Computed values

| Compound | Space group | Case | Functional | Remark | Result | measured |
|---|---|---|---|---|---|---|
| cubic RaBaPo2 | #227 | - | DFT-HSE06 | - | computed band gap 2.23 eV | - |
| AuIn2 | R-3m | - | DFT-PBE | - | density 9.01 g/cm³; formation energy with respect to competing phases 108 meV per atom; atomisation energy per atom 2.69 eV per atom; N(EF) 0.31 per eV per atom | AuIn2 (Fm-3m): density = 10.3 g/cm³ |
| Li2MnSb | Fm-3m | - | DFT-PBE | - | ΔEf -0.08 eV per atom | - |
| hexagonal KLi2AlF6 | #182 | - | DFT-r2SCAN | - | density 2.47 g/cm³; formation energy with respect to competing phases 27 meV per atom; atomisation energy per atom 4.74 eV per atom | - |
| U3Si2 | P4/mbm | - | DFT-r2SCAN | - | density 11.68 g/cm³; atomisation energy per atom 5.42 eV per atom; N(EF) 1.19 per eV per atom | density = 12.2 g/cm³ (tetragonal, X-ray density) |
| MgFe2AsN | Cmcm | - | DFT-r2SCAN | - | net spin moment 0.00 μ_B/atom | - |
| TiWO4 | P21/c | - | DFT-r2SCAN | - | net spin moment 0.00 μ_B/atom | - |
| trigonal Ta5C2PS2 | #156 | - | r²SCAN+rVV10 | - | mean atomic volume 15.2 Å³ per atom | - |
| CaCdCr4Te8 | F-43m | - | DFT-r2SCAN | - | density 5.52 g/cm³; formation energy with respect to competing phases 78 meV per atom; atomisation energy per atom 3.13 eV per atom | - |
| rhombohedral NaLi6NbO6 | #166 | - | DFT-r2SCAN | - | ΔEf -2.29 eV per atom | - |
| SrFe2O4 | P2/c | - | r²SCAN+U | - | density 4.72 g/cm³; formation energy with respect to competing phases 72 meV per atom | - |
| tetragonal Ba3SiO5 | #140 | gap: G0W0, wavelength: 589, thickness: 500 | G₀W₀@r²SCAN | - | computed G₀W₀ quasiparticle gap to which the spectrum is aligned 5.73 eV | - |
| hexagonal LaIr3B2 | #191 | - | DFT-r2SCAN | - | net spin moment 0.00 μ_B/atom | - |
| CrVMo2O6 | R3 | - | r²SCAN+U | - | density 5.92 g/cm³ | - |
| hexagonal ScPtGa | #189 | - | DFT-r2SCAN | - | mean atomic volume 17.3 Å³ per atom | - |
| orthorhombic SnIBr | #62 | - | r²SCAN+rVV10 | - | mean atomic volume 37.2 Å³ per atom | - |
| tetragonal FeF3 | #136 | - | r²SCAN+U | - | ΔEf -2.60 eV per atom | FeF3 (R-3c): formation enthalpy = -2.7 eV/atom (298 K) |
| Ir2SbS3 | P21 | - | r²SCAN+rVV10 | the magnetic order is undecided | net spin moment 0.07 μ_B/atom | - |
| orthorhombic BiSb | #62 | - | r²SCAN+D4 | - | density 8.23 g/cm³; formation energy with respect to competing phases 45 meV per atom | BiSb (R-3m): density = 8.392 g/cm³ (284.15 K, specific gravity of Bi-Sb alloy) |
| triclinic LiOH·4H2O | #1 | - | DFT-r2SCAN | - | mean atomic volume 6.8 Å³ per atom | - |
| monoclinic V2O3 | #11 | gap: HSE06, wavelength: 589, thickness: 500 | r²SCAN+U with independent particles and HSE06's gap, where absorption reaches 1 per μm | by direct transitions alone, 0.51 eV above the indirect gap | optical absorption edge taken at α = 1 μm⁻¹ 2.10 eV | - |
| quaternary Heusler MnCoNiAl | - | transition: Curie | r²SCAN linear response, Monte Carlo | - | TC from linear-response Jij 1309 K | - |
| U3Co2Ge7 | Cmmm | - | DFT-r2SCAN | - | density 10.21 g/cm³; formation energy with respect to competing phases -22 meV per atom; atomisation energy per atom 4.81 eV per atom; N(EF) 0.40 per eV per atom | - |
| Rb2LiGaBr6 | Fm-3m | - | r²SCAN+rVV10 | - | computed band gap 1.75 eV | - |